{"compound": "O₃* → O₂* + O* on Ir(211) precovered with 1.8 CH₂CHCH₂/nm²", "system": "periodic surface cell of 1.09 square nanometres", "method": "r²SCAN+rVV10//rev-vdW-DF2", "remark": "not checked against measurements; a stray imaginary mode, so a lower structure may lie near; an adsorbed state may be short-lived; it may split as it lands", "reaction energy (each species adsorbed separately) [eV]": -2.95}
{"compound": "antipolar orthorhombic (Pbca) ZrO2 with Sr on 3.12% of the cation sites and W on 3.12% of the cation sites", "system": "stress-free, one quasi-random Zr30SrWO64 cell", "method": "r²SCAN+rVV10", "mean Bader charge of Sr [e]": 1.59, "mean Bader charge of Zr [e]": 2.69, "mean Bader charge of W [e]": 3.14, "mean Bader charge of O [e]": -1.33}
{"compound": "a-InGaZnO₄ (cooling rate 3 K/ps)", "system": "O atom (neighbours Ga at 1.77 Å (which has 4 O), Zn at 1.94 Å (4 O), In at 2.15 Å (5 O); 1.8 Å from the defect) at an O vacancy (charge +2; the missing O was bonded to 1 In, 1 Ga and 1 Zn; nearest metals Ga at 2.2 Å, In at 2.3 Å, Zn at 2.3 Å, Zn at 2.7 Å and Zn at 3.2 Å)", "method": "LAK with a full core hole on r²SCAN geometries", "remark": "such values missed their lab check; a learned potential made the glass", "shift of the onset of the O K-edge absorption (relative to the same atom without the defect) [eV]": -0.15, "shift of the centroid of the O K-edge absorption (relative to the same atom without the defect) [eV]": 0.22}
{"compound": "hexagonal La₂O₃", "system": "vacancy–Hf complex (VO–HfLa), charge 0, spin 1/2, on the O site with 4 La at a mean 2.39 Å, about Cs symmetry, nucleus: La with 7 O at 2.37 to 2.78 Å, 3.86 Å from the atom with the most spin", "method": "r²SCAN on HSE06 geometries", "remark": "hardly checked against measurements for such a metal; this charge is never the stable one; the orbital term is left out, and may be large; the isotropic part lacks core polarization", "isotropic ¹³⁹La hyperfine coupling a [MHz]": -7.85, "axial ¹³⁹La hyperfine coupling b (A∥ = a + 2b) [MHz]": 2.39}